Cs adatom on free-standing DV-graphene with 4 rim C atoms exchanged for O, at the transition state for passing through
functional: r²SCAN+rVV10
remark: the spin state depends on the k-mesh
Cs magnetic moment (Hirshfeld): 0.01 μ_B
total magnetization: 0.05 μ_B

single Cs adatom on a free-standing pristine 1H-WSe2 monolayer, where it lands
functional: r²SCAN+rVV10
remark: the spin state depends on the k-mesh
Cs magnetic moment (Hirshfeld): 0.00 μ_B
total magnetization: 1 μ_B

single Cs atom on freestanding pristine monolayer 1T-HfSe2, where it lands
functional: r²SCAN+rVV10
remark: the spin state depends on the k-mesh
Cs magnetic moment (Hirshfeld): 0.00 μ_B
total magnetization: 1 μ_B